DFT results

When Y3Co7Pt2 [R-3m] is calculated with BEEF-vdW (remark: doubtful: it includes the strain energy of another functional's geometry), the energy of formation is -0.30 eV per atom.
When GaAl5P4As2 [Cm] is calculated with r²SCAN+rVV10 (remark: doubtful: it includes the strain energy of another functional's geometry), the energy of formation is -0.64 eV per atom.
When Pt2TeSe [P4/mmm] is calculated with RPA@r²SCAN, the energy of formation is -0.04 eV per atom.
We ran mBEEF on Zr3TiSe2Te6 [P2/m] (remark: doubtful: it includes the strain energy of another functional's geometry) and found that its energy of formation is -1.02 eV per atom.
When Y12InSn3 [P4/mmm] is calculated with SevenNet-0 (machine-learned potential), the energy of formation is -0.42 eV per atom.
When ZrPt2SSe5 [P3m1] is calculated with DFT-LDA (remark: doubtful: it includes the strain energy of another functional's geometry), the energy of formation is -0.72 eV per atom.
When Cs2CaMn2Te4 [C2/m] is calculated with r2SCAN meta-GGA (remark: not the ground state), the energy of formation is -1.20 eV per atom.
When YbPd2Pt [P4/mmm] is calculated with SevenNet-0 (machine-learned potential), the energy of formation is -0.75 eV per atom.
When SnZrSe4 [C2/m] is calculated with revTPSS (remark: doubtful: it includes the strain energy of another functional's geometry), the energy of formation is -0.85 eV per atom.
We ran LAK on Ag2CdSiS3Te [Cm] and found that its energy of formation is -0.54 eV per atom.
We ran HSE06 hybrid DFT on Nb4W2Si3Ge [Cm] (remark: doubtful: it includes the strain energy of another functional's geometry) and found that its energy of formation is -0.50 eV per atom.
We ran HSE06 hybrid DFT on MnFeHfGe2 [I-4m2] (remark: doubtful) and found that its energy of formation is -0.30 eV per atom.
When LaKSeTe [R3m] is calculated with HSE06 hybrid DFT, the energy of formation is -1.86 eV per atom.
When Ti2SiSbTe2 [P-4m2] is calculated with HSE06+D3(BJ), the energy of formation is -0.66 eV per atom.
When NbPt8 [I4/mmm] is calculated with OFR2, the energy of formation is -0.40 eV per atom.
When Pd2InTe [P-6m2] is calculated with r2SCAN meta-GGA, the energy of formation is -0.47 eV per atom.
When Ta3Cu4 [I4/mmm] is calculated with r2SCAN meta-GGA, the energy of formation is 0.08 eV per atom.
When Ba2ScBiO6 [R-3] is calculated with r2SCAN meta-GGA, the energy of formation is -2.71 eV per atom.
We ran DFT-LDA on VSi7C8 [P3m1] (remark: doubtful: it includes the strain energy of another functional's geometry) and found that its energy of formation is -0.16 eV per atom.
We ran DFT (PBEsol) on La2Cu3ZnSn4 [P-4m2] and found that its energy of formation is -0.51 eV per atom.
We ran r2SCAN meta-GGA on Ag2TcFCl5 [I4mm] and found that its energy of formation is -0.82 eV per atom.
We ran DFT (PBEsol) on ZrMoN2 [P-6] and found that its energy of formation is -1.22 eV per atom.
We ran DFT (PBEsol) on Cr4Mg [I4/m] and found that its energy of formation is 0.35 eV per atom.
We ran SOGGA on Co3Al4 [I4/mmm] and found that its energy of formation is -0.32 eV per atom.
We ran HSE06 hybrid DFT on Ge2Si [I4/mmm] (relaxed from I4/mmm) (remark: doubtful: it includes the strain energy of another functional's geometry) and found that its energy of formation is 0.53 eV per atom.
When TaHg5 [P4/mmm] is calculated with TM, the energy of formation is 0.19 eV per atom.
We ran DFT-LDA on SbICl6 [P-421m] (remark: doubtful: it includes the strain energy of another functional's geometry) and found that its energy of formation is -0.63 eV per atom.
When Hf4AuCuC2 [P-6m2] is calculated with TM, the energy of formation is -0.60 eV per atom.
We ran PET-OMat-S (machine-learned potential) on Ru3Al2Co7 [P3m1] and found that its energy of formation is -0.01 eV per atom.
We ran MACE-MPA-0 (machine-learned potential) on Hf3N4 [Pnma] and found that its energy of formation is -1.72 eV per atom.
We ran DFT-LDA on VPd2Au [R-3m] (remark: doubtful: it includes the strain energy of another functional's geometry) and found that its energy of formation is -0.13 eV per atom.
We ran HSE06 hybrid DFT on Ti5Pt4Al [P4/mmm] and found that its energy of formation is -0.83 eV per atom.